| compound | symmetry | system | functional | remark | result |
|---|---|---|---|---|---|
| bare Mo(110) | - | tetrakis(dimethylamido)hafnium adsorbed on a full inhibitor layer of bis(dimethylamino)dimethylsilane (bound by SiMe2(NMe2)2 → SiC6H17N2* + ½ H2; 2.0 per nm²), 1.54 nm² cell | r2SCAN+rVV10 | - | shortest distance from the molecule's Hf to an inhibitor's H 3.17 Å; height of the precursor's Hf above the undisturbed layer's top heavy atom 2.5 Å; net Bader charge of the adsorbed molecule 0.01 e |
| InGaZnO4 in a low-density amorphous state at 5.24 g/cm³ | - | O atom (bonded to 2 In and 1 Ga at 1.83 to 2.13 Å) (the lower in coupling of 2 such), melt-quench model no. 1, without defects | r2SCAN with semicore states | such values missed their lab check; a learned potential made the glass | quadrupole coupling C_Q of ¹⁷O 4.25 MHz |
| the reaction CO2* → CO* + O* on Ru(0001) precovered with 5.9 CO per nm² | - | 1.02 nm² cell | RPBE//rev-vdW-DF2 | - | reverse activation barrier from the separately adsorbed products 1.56 eV; energy of the transition state less that on the clean surface, both relative to the gas 0.36 eV |
| parallel two-layer stack with GaSe (AbbA sites) below and HfSe2 (CaB sites) above | - | stacking listed bottom to top, anions in uppercase, layers strained to a common in-plane lattice constant | r2SCAN+rVV10 | not checked against measurements | energy relative to AbbA BcA stacking 12.13 meV per unit cell; interlayer spacing between the facing atomic planes 3.282 Å; electrostatic potential step (vacuum above minus below) 29.1 mV; interlayer shear mode of rigid layers 10.7 cm-1; interlayer breathing mode of rigid layers 24.7 cm-1; electron transfer from the lower layer to the upper -0.87 ×10¹² cm⁻² |
| α-cristobalite SiO2(101) with 4.9 single silanols per nm² | - | reaction O-H* + B(OEt)3 → O-B(OEt)2* + EtOH (first ligand exchange), 1.63 nm² cell | r2SCAN+rVV10 | - | zero-point correction to the activation barrier (from the adsorbed state) -0.11 eV; zero-point correction to the transition-state energy (relative to the separated reactants) -0.13 eV; zero-point correction to the adsorption energy before reaction -0.02 eV; zero-point correction to the reaction energy (from the separated reactants to the separated products) -0.02 eV |
| a free-standing (100) film of 7 cation layers cut from tetragonal (P42/nmc) HfO2 | - | indexed on a 3.6 × 3.6 × 5.2 Å cell, bare | one-shot HSE06 on r2SCAN+rVV10 orbitals and geometries | this method missed its lab check; the k-mesh can miss a band edge | ionisation energy (from the bulk band edge, mean of both faces) 6.89 eV |
| Sr-site-substituted SrZrO3 in the perovskite structure (4 Ca per 8 f.u.) | - | 1 SQS cell, unstressed, sp. gr. Pm, apc ≤ bpc ≤ cpc | DFT (LDA) | the same calculation in PBEsol on the r2SCAN+rVV10 structure missed its lab check | optical permittivity along a 4.64; optical permittivity along b 4.68; optical permittivity along c 4.72 |
| amorphous indium gallium zinc oxide with an atomic ratio of In:Ga:Zn = 4:2:3 | - | O atom (bonded to 4 In; 3.70 Å from the defect) at an O vacancy (charge +2; the missing O was bonded to 3 In and 1 Ga; nearest metals In at 2.0 Å, In at 2.4 Å, In at 2.7 Å, Ga at 2.9 Å and In at 3.2 Å) | LAK on r2SCAN geometries | such values missed their lab check; a learned potential made the glass | quadrupole coupling C_Q of ¹⁷O -2.00 MHz |
| corundum (Al2O3) | - | Ge_Al–V_Al pair, charge +1, spin 3/2, about C3 symmetry, nucleus: O with 4 Al at 1.84 to 2.02 Å, 2.74 Å from the atom with the most spin, mean of 3 alike | PBEsol on HSE06 geometries | a state with opposed spins is lower; the ground state is unsure | isotropic ¹⁷O hyperfine coupling a -0.50 MHz; axial ¹⁷O hyperfine coupling b (A∥ = a + 2b) -1.59 MHz; quadrupole coupling eQVzz/h of ¹⁷O 1.65 MHz; net spin on the atom (in its Voronoi cell) 0.031 electrons |
| CSi | F-43m, no. 216 | sheared along [1-10] on (111), cell otherwise free to relax | DFT-PBEsol | - | true shear stress (at 21% shear strain) 24.7 GPa; true shear stress (at 24.5% shear strain) 26.8 GPa; true shear stress (at 28% shear strain) 28.2 GPa; true shear stress (at 31.5% shear strain) 29.2 GPa; true shear stress (at 35% shear strain) 29.3 GPa; true shear stress (at 38.5% shear strain) 28.4 GPa |
| HI adsorbed on bare Ir(111) | - | coverage 0.98 per nm², reacted: split into I (on Ir) and H (on Ir), 1 I-H bond opened | vdW-DF2 | the same calculation in r2SCAN+rVV10 missed its lab check; other products may be lower | reactive adsorption energy from the gas (negative if exothermic) -1.72 eV |
| bare Cu(111) | - | reaction AlMe2(OiPr) → AlMe(OiPr)* + Me* (AlMe2(OiPr) = isopropoxodimethylaluminium) at a full inhibitor layer of acetylacetone (enol) (bound by Hacac → C5H7O2* + ½ H2; 2.7 per nm²), 1.48 nm² cell | r2SCAN+rVV10 | the inhibitors move aside, over an unknown barrier | Bader charge of the reacting Al atom at the transition state 2.14 e; Bader charge of the reacting C atom at the transition state -0.48 e |